Simulation summary

the insertion of InBr into H3Si-PH2 was studied in CCSD(T) (PySCF, basis: cc-pV(T+d)Z), where its energy change of the reaction equals 11.44 kJ/mol.
O2 on a one-atom-thick Pt overlayer on Ir(111) with 3/8 ML of O adatoms at sites away from the pair was studied in r²SCAN (our DFT code, free layers: 2, k points: 12, layers: 4, spin orbit: False, vacuum ang: 18), where its ΔE‡(O2 dissociation) equals 0.82 eV, its dissociative adsorption energy of O2 equals 0.45 eV and its work function prior to adsorption of O2 equals 6.10 eV.
Within r²SCAN (our DFT code, on a learned potential's structure, coarse mesh), the Σ9(221) Cu GB co-doped with C at interstitial positions 1 and 3 and with O and S replacing Cu at the loose and tight sites, respectively is found to have a grain boundary segregation energy per defect of -0.62 eV and a grain boundary energy per unit area of -1.22 J/m2.
O-covered Ti(0001) prepared by dosing 48 L of O2 at 450 K was studied in kinetic Monte Carlo on r²SCAN (VASP), where its coverage of adsorbed oxygen equals 0.58 ML.
Within the mean of r²SCAN and BEEF-vdW, an oxygen adlayer on a Cu(111) slab strained by -2% is found to have an adsorption energy of oxygen at a coverage of 1/4 ML of -1.42 eV, a ΔE_ads(O, 1/4 → 1/2 ML) of -0.05 eV, an E_ads(O) from 1/2 to 1 ML of 1.37 eV, an adsorption-induced work-function shift ΔΦ at θ = 1/4 ML of 1.04 eV, a perpendicular stretch frequency ν⊥ of O adatoms at 1/4 ML of 482 1/cm and an energy change ΔE for reversing the order of the top two layers beneath an oxygen adlayer of 0.00 eV atom⁻¹.
Within ωB97M-V (PySCF, def2-TZVPD, basis: def2-QZVPPD), the insertion of BF into H3CH2Si-NH2 is found to have an insertion barrier relative to separated reactants of 20.97 kJ/mol.
Ga substituting for Si in plane 3 (site 1, 4 Si neighbors) at the a-Ti0.50Si0.50/Si interface, sample 2 was studied in r²SCAN (our DFT code, on VASP's structure), where its segregation energy with respect to a bulk site equals -1.02 eV and its shift in the Schottky barrier for electrons equals 0.220 eV.
Within DFT-HSE06, the O–Hf–NH migration pathway of carbon around site 11 at the interface between Si(110) and SiO2 with Hf in place of Si⁴⁺ and NH in place of O (model A, Si–O–Si angles of 131° and 134°) is found to have a site energy difference (final site minus initial site) of -2.03 eV.